Computed values

| Compound | Symmetry | Method | Result |
|---|---|---|---|
| Rb3Zr4Se8 | R3m | r2SCAN+rVV10 | calculated energy gap 0.0 eV |
| Sc2B2O5F2 | Cmmm | r2SCAN | formation energy -3.3 eV/atom |